DFT results

r2SCAN predicts that a neutral Sc vacancy (8-fold site) in Sc3Ir2Cu (P4/mmm) (24-atom cell) has an average outward displacement of the defect's nearest neighbors of -0.023 Å and a max. displacement of host atoms of 0.093 Å.

MACE-MPA-0 (machine-learned potential) gives a neutral O vacancy (next to 2 Sn and 2 Zn) in Sn2ZnO3 (Pmmn) (24-atom cell, from the pure elements) (remark: doubtful: it includes the strain energy of another functional's geometry) an energy of formation of 3.18 eV.

r2SCAN predicts that FeCr2O4 (Cmcm) has a largest atomic spin magnetic moment of 3.505 μ_B.

MACE-MPA-0 (machine-learned potential) gives a neutral native Ca interstitial in tetragonal PtRuCaSi₂ (I4̄m2) (25 atoms per supercell, pure elements as reference) an energy of formation of 4.52 eV.

MACE-MPA-0 (machine-learned potential) gives tetragonal ZnPt₂TiLa (I4̄m2) a VRH shear modulus G of 23.98 GPa, an E_Hill of 66.97 GPa, an elastic stiffness coefficient c11 of 129.8 GPa, an elastic stiffness coefficient c12 of 94.23 GPa, an elastic stiffness coefficient c13 of 92.29 GPa and an elastic stiffness coefficient c33 of 150.8 GPa.

MS-B86bl gives an orthorhombic SnSeTe(010) slab (Pnma) (6.0 Å thick film) a theoretical smallest direct gap of 0.902 eV.

r2SCAN+rVV10 predicts that monoclinic NiMg₄O₅ (C2/m) (remark: doubtful) has a hole effective mass (harmonic mean over directions) of 3.529 m₀.

PBEsol predicts that Cu substituting for Pt in orthorhombic PtSi (Pnma) (1 in 16) has a density of electronic states g(E) within roughly 0.4 eV on either side of the Fermi level of 0.256 states/eV per atom.

LDA predicts that the (101) surface of SrRuPF (P4/nmm) (14.5 Å film) has a work function φ of 4.19 eV.

LDA predicts that a neutral Sc-on-Ni antisite in Sc4Ru2NiGa (R-3m) (32-atom cell) has a density of electronic states g(E) within roughly 0.4 eV on either side of the Fermi level of 0.681 states/eV per atom.

r2SCAN predicts that the (11-20) surface of Ti2AgCu3 (P3m1) (4.0 Å film) has a surface energy per unit area of 1.49 J/m².

rVV10 predicts that a Sc-for-Ta substitution in 2H-TaSe₂ (P6₃/mmc) (substitution level 1/8) (remark: doubtful: the cell isn't fully relaxed) has a substitutional energy of -1.10 eV.

PBEsol predicts that a neutral vacant Al site in orthorhombic AlFe (Imma) (in the iron-rich limit, using a cell of 36 atoms) has an energy of formation of 2.01 eV.

r2SCAN gives an Al-for-Nb substitution (5-fold site) in tetragonal Nb₄N₃ (substitution level 1/20) a lattice parameter a of 4.378 Å, a lattice constant c of 8.615 Å, an average distance from the dopant site to its 5 nearest neighbors of 2.058 Å and a change in average atomic volume of -0.834 %.

r2SCAN predicts that a neutral vacant As site (site 4 of 7) in triclinic AlGa₃In₃As₇ (P1) (28 atoms/cell) has a theoretical E_gap (HOMO-LUMO) of 0.000 eV.

LDA gives a 2D form of Pd₂Se₃ a theoretical max. energy gap near EF of 0.318 eV and a theoretical E_gap (HOMO-LUMO) of 0.318 eV.

PBEsol predicts that tetragonal Pt₃VLa₂Si₄ (P4̄m2) has a density of electronic states g(E) within roughly 0.4 eV on either side of the Fermi level of 0.573 states/eV per atom, a degree of spin polarisation around EF of 15.73 % and a largest atomic spin magnetic moment of 1.050 μ_B.

LDA gives orthorhombic Ca₃SrSe₄ (Imma) an electron effective mass of 0.38 m₀.

optB88-vdW gives a neutral Zr vacancy (site 1 of 4) in Zr8C4O (P-4m2) (26-atom cell) a density of electronic states g(E) within roughly 0.4 eV on either side of the Fermi level of 0.563 states/eV per atom.

r2SCAN+SOC gives a Ta-for-Mo substitution (8-fold site) in rhombohedral Cr₇Mo₆ (R3̄m) (substitution level 1/24) a density of electronic states g(E) within roughly 0.4 eV on either side of the Fermi level of 1.027 states/eV per atom.

r2SCAN predicts that Cr substituting for Mn in MnV2O4 (I41/amd) (1 in 4) (remark: not the ground state) has a lattice parameter a of 6.185 Å, a lattice constant c of 7.881 Å, an average distance from the dopant site to its 4 nearest neighbors of 1.977 Å and a change in average atomic volume of -1.447 %.

r2SCAN predicts that an As-for-Sn substitution in tetragonal SnNbTi₂ (P4₂/mmc) (substitution level 1/8) has a substitutional energy of -0.85 eV.

rVV10 predicts that a 2D form of monoclinic Ga₃In₅Te₄Se₄ (Cm) (1-layer-thick film) has a formation enthalpy of -0.21 eV per atom.

HSE12s gives neutral Rh on the S site in tetragonal Rh₂PdS₄ (I4₁/amd) (28 atoms/cell) (remark: doubtful: the average over energy may be far from the value at the Fermi level itself, and can even change the other way) a density of electronic states g(E) within roughly 0.4 eV on either side of the Fermi level of 0.460 states/eV per atom.